Calculations on Ti4P3S (space group P63/mmc) with r2SCAN (remark: the magnetic order is undecided) yield a net magnetic moment of 0.15 μB/atom.
Calculations on CrWO4 (space group Cmmm, #65) with r2SCAN+U yield a lead of parallel spins over the best other order of 3 meV per magnetic atom.
Calculations on a Na5Mn2GaF12(112) slab (space group P-1, #2) with r2SCAN+U yield an ionization energy of 5.03 eV.
Calculations on nitrogen trifluoride (space group R-3, #148) with HSE06 yield a theoretical least direct gap of 9.19 eV.
With r2SCAN+U, we obtain for K5Cu3O4 (space group P21, #4) a formation energy of -1.18 eV/atom.
Calculations on ZnAl2Ge (space group P4/mmm, #123) with r2SCAN yield a volume of 16.3 Å³/atom.
Calculations on LiBaSb (space group P63/mmc, #194) with r2SCAN+rVV10 yield a formation energy of -1.15 eV/atom.
With r2SCAN, averaged at 300 K, over all directions, we obtain for SrY2H4O2 (space group I4/mmm) a mean hole mass of 0.44 mₑ.
Calculations on LiTi3S4 (space group P-3m1, #164) with r2SCAN yield a largest atomic moment of 0.58 μB, a magnetisation of 0.00 T, a size of the spin polarisation at Fermi level of 0.00 % and a lead of parallel spins over the best other order of -6 meV per magnetic atom.
Calculations on Na5B6C6 (space group P-31m) with r2SCAN yield a formation energy of -0.09 eV/atom.
Calculations on BaLa2Hf(BO3)4 (space group P-1, #2) with r2SCAN yield a bulk modulus of 95 GPa.
With Boltzmann equation in r2SCAN+U, we obtain for LaMoO4 (space group C2/c, #15) a share of the lattice thermal conductivity that is tunnelling between modes at 300 K by the Boltzmann equation in r2SCAN+U of 12.70 % and a mean width of the phonons, as a share of their frequency, at 300 K by the Boltzmann equation in r2SCAN+U of 3.43 %.
Calculations on ZrSnO4 (space group Cmmm, #65) (temperature: 300) with r2SCAN yield a lattice thermal conductivity along c at 300 K by the Boltzmann equation in r2SCAN of 39.34 W/(m K).
Calculations on an ordered SnSb0.5As1.5(12-32) slab (space group P-3m1, #164) with r2SCAN+rVV10 yield a work function of 4.43 eV.
Calculations on ScGeS3 (space group P-31m) with r2SCAN+rVV10 yield a net magnetic moment of 0.00 μB/atom.
Calculations on TlTiS2 (space group P63/mmc) with r2SCAN yield a density of 6.13 g/cm³, an energy above competing phases of 15 meV/atom, a cohesive energy of 4.37 eV/atom and a states at Fermi level of 0.59 per eV per atom.
With r2SCAN, we obtain for triiron aluminide (space group I4/mmm, #139) an energy above competing phases of 31 meV/atom and a states at Fermi level of 0.45 per eV per atom.
With r2SCAN+DMFT at 600 K, paramagnetic, with an assumed rate for phonons, we obtain for hexavanadium tridecaoxide (space group Fmmm, #69) a resistivity at 600 K by DMFT of 433 μΩ cm.
With r2SCAN, we obtain for Li2MgSc4Si8O24 (space group C2/m) a bulk modulus of 84 GPa.
With r2SCAN, we obtain for LuTe2 (space group C2/m, #12) a volume of 33.7 Å³/atom.
Calculations on Heusler ScPd2Al with r2SCAN yield a formation energy of -0.96 eV/atom.
With PBE0, we obtain for Cs2Rb3KTa2O8 (space group R3, #146) a formation energy of -2.26 eV/atom.
With r2SCAN, we obtain for a ZnAu2SiTe4(101) slab (space group I-4, #82) a surface energy of 0.18 J/m2.
Calculations on an ordered PdSb0.25As0.75(11-21) slab (space group P-6m2, #187) with PBEsol yield a surface energy of 0.75 J/m2.